Within AMSET without the carriers' screening of phonons (r²SCAN's bands fitted to HSE06's, with spin-orbit coupling), Ag2Te4TiZn (space group I-42m, tetragonal) (temperature: 600, bands: hse06, carriers: holes, doping: 19) is found to have a p-type Seebeck coefficient S (10¹⁹ cm⁻³, 600 K, AMSET) of 426 μV/K, an AMSET power factor S²σ at optimal hole doping at 600 K of 11.1 μW/(cm K²), a doping-optimised p-type AMSET power factor along the most favourable axis at 600 K of 16.5 μW/(cm K²), a p-type power factor anisotropy at 600 K (AMSET, best-axis peak over worst-axis value at the same doping) of 49.9 and a p-type zT_max at 600 K for an assumed κ_lat of 0.53.
CsMoNbTe4 (space group Pbcm, orthorhombic) (temperature: 600, bands: hse06, carriers: holes, doping: 19) was studied in AMSET without the carriers' screening of phonons (r²SCAN's bands fitted to HSE06's, with spin-orbit coupling), where its p-type Seebeck coefficient S (10¹⁹ cm⁻³, 600 K, AMSET) equals 390 μV/K, its AMSET power factor S²σ at optimal hole doping at 600 K equals 5.8 μW/(cm K²), its doping-optimised p-type AMSET power factor along the most favourable axis at 600 K equals 9.2 μW/(cm K²), its p-type power factor anisotropy at 600 K (AMSET, best-axis peak over worst-axis value at the same doping) equals 76.3 and its p-type zT_max at 600 K for an assumed κ_lat equals 0.31.
Within AMSET without the carriers' screening of phonons (r²SCAN's bands fitted to HSE06's, with spin-orbit coupling), Nb2Se4Sr (space group Pbcm, orthorhombic) (temperature: 600, bands: hse06, carriers: holes, doping: 19) is found to have a p-type Seebeck coefficient S (10¹⁹ cm⁻³, 600 K, AMSET) of 398 μV/K, an AMSET power factor S²σ at optimal hole doping at 600 K of 15.9 μW/(cm K²), a doping-optimised p-type AMSET power factor along the most favourable axis at 600 K of 24.3 μW/(cm K²), a p-type power factor anisotropy at 600 K (AMSET, best-axis peak over worst-axis value at the same doping) of 3.0 and a p-type zT_max at 600 K for an assumed κ_lat of 0.71.
Within AMSET without the carriers' screening of phonons (r²SCAN's bands fitted to HSE06's, with spin-orbit coupling), GeN2SeSr6 (space group Pmn2_1, orthorhombic) (temperature: 600, bands: hse06, carriers: holes, doping: 19) is found to have a p-type Seebeck coefficient S (10¹⁹ cm⁻³, 600 K, AMSET) of 383 μV/K, an AMSET power factor S²σ at optimal hole doping at 600 K of 4.1 μW/(cm K²), a doping-optimised p-type AMSET power factor along the most favourable axis at 600 K of 4.4 μW/(cm K²), a p-type power factor anisotropy at 600 K (AMSET, best-axis peak over worst-axis value at the same doping) of 1.1 and a p-type zT_max at 600 K for an assumed κ_lat of 0.21.